{"formula": "NiAs-type CoSb", "case": "bismuth incorporated on the antimony sublattice, substituted fraction x = 1/16", "xc": "HSE", "near-Fermi-level density of states (DOS, window half-width ≈ 0.4 eV) [states/eV per atom]": 0.462}
{"formula": "Ca2Sn2AsP", "sg": "P4mm", "case": "(110) surface, 8.9 Å film", "xc": "GGA-PBEsol", "remark": "doubtful: the k-mesh, or the interpolation on it, may be too coarse", "WF [eV]": 3.67}
{"formula": "(10-11)-oriented Li6O6U surface", "sg": "R-3m", "case": "slab thickness = 5.2 Å", "xc": "HSE", "computed E_g^dir [eV]": 4.146}
{"formula": "Co3Ge2Sr", "sg": "P6/mmm", "case": "aluminum incorporated on the germanium sublattice, substituted fraction x = 1/12", "xc": "HISS", "near-Fermi-level density of states (DOS, window half-width ≈ 0.4 eV) [states/eV per atom]": 0.348}
{"formula": "P2S6Ti", "sg": "R3", "case": "neutral sulfur vacancy (site 1 of 2), periodic cell with 36 atoms", "xc": "r²SCAN+D3(BJ)", "maximum displacement of a host atom from its unrelaxed position [Å]": 0.357}
{"formula": "CoNi2Cu2Al5", "sg": "P4mm", "case": "(110) surface, 4.1 Å film", "xc": "PET-OMat-S (machine-learned potential)", "surface energy σ [J m⁻²]": 1.43}
{"formula": "AlNbO7Sc2", "sg": "Cm", "case": "neutral niobium-on-scandium antisite defect, supercell size: 33 atoms, reference: pure elements", "xc": "GGA-PBEsol", "formation enthalpy [eV]": 4.56}
{"formula": "(10-10)-oriented HgLaPd surface", "sg": "P-62m", "case": "slab thickness = 20.0 Å", "xc": "GGA-PBEsol", "surface energy σ [J m⁻²]": 1.19}
{"formula": "Pt2Se3Te3Ti", "sg": "P3m1", "xc": "r²SCAN+D3(BJ)", "near-Fermi-level density of states (DOS, window half-width ≈ 0.4 eV) [states/eV per atom]": 0.387, "spin polarization near the Fermi level [%]": 37.77, "largest on-site spin moment [μB]": 0.366}
{"formula": "Ge8SiSn5", "sg": "Cm", "xc": "rev-vdW-DF2", "computed HOMO-LUMO gap [eV]": 0.000}
{"formula": "CoRuTa10W8", "sg": "I4/mmm", "xc": "GGA-PBEsol", "bulk elastic modulus [GPa]": 263}
{"formula": "ordered Ba0.5Sr0.5Ag2SnS2Se2", "sg": "P2", "xc": "GGA-PBEsol", "enthalpy of mixing ΔH_mix from the C2 end members BaAg2SnS2Se2 and SrAg2SnS2Se2 [meV/atom]": -0.707}
{"formula": "Cl2HfTe2", "sg": "C2/m", "xc": "GGA-PBEsol", "shortest interatomic contact [Å]": 2.507}
{"formula": "CaMg6Y", "sg": "P4/mmm", "case": "neutral Y-on-Mg antisite (site 2 of 2), 32-atom cell", "xc": "r²SCAN-L", "near-Fermi-level density of states (DOS, window half-width ≈ 0.4 eV) [states/eV per atom]": 0.752}
{"formula": "O7Ti2V2", "sg": "P-1", "xc": "MACE-MPA-0 (machine-learned potential)", "remark": "without LO-TO splitting", "highest Γ-point phonon frequency [cm^-1]": 781}
{"formula": "AgAl2LiS4", "sg": "I-4", "xc": "AK13", "directionally averaged hole effective mass (harmonic mean) [mₑ]": 2.291}
{"formula": "Ta5Nb3", "sg": "P4/mmm", "xc": "GGA-PBEsol", "computed band-gap energy [eV]": 0.00}
{"formula": "PtSiSr", "sg": "P4/nmm", "xc": "r²SCAN", "near-Fermi-level density of states (DOS, window half-width ≈ 0.4 eV) [states/eV per atom]": 0.572}
{"formula": "(11-20)-oriented Co3FePd2 surface", "sg": "P3m1", "case": "slab thickness = 5.2 Å", "xc": "HSE", "computed band-gap energy [eV]": 0.00}
{"formula": "CNb2SSe", "sg": "P3m1", "case": "sheet, 2 monolayers", "xc": "HSE06+D3(BJ)", "near-Fermi-level density of states (DOS, window half-width ≈ 0.2 eV) [states/eV per atom]": 0.220}
{"formula": "(11-20)-oriented CNb2Sb surface", "sg": "R-3m", "case": "slab thickness = 6.5 Å", "xc": "r²SCAN", "surface energy σ [J m⁻²]": 1.90}
{"formula": "Na5Co2S4Br", "sg": "Imm2", "case": "Te substituting for S, 1 in 12", "xc": "r²SCAN0", "computed largest gap near E_F [eV]": 4.318, "computed HOMO-LUMO gap [eV]": 4.318, "total spin magnetic moment of the cell [μB]": 0.000, "largest on-site spin moment [μB]": 2.585}
{"formula": "ordered Rb0.5Cs0.5Au2As0.5P0.5", "sg": "F222", "xc": "HSE", "photon energy at which the absorption coefficient reaches 10 μm⁻¹ [eV]": 1.925, "spectral reflectance at 589 nm [%]": 42.08, "RI at 589 nm": 4.274, "RI at 193 nm": 1.425, "extinction coefficient at 193 nm": 1.034}
{"formula": "Si3TiWZr3", "sg": "P-6c2", "case": "scandium incorporated on the titanium sublattice, substituted fraction x = 1/4", "xc": "r²SCAN", "near-Fermi-level density of states (DOS, window half-width ≈ 0.4 eV) [states/eV per atom]": 0.556}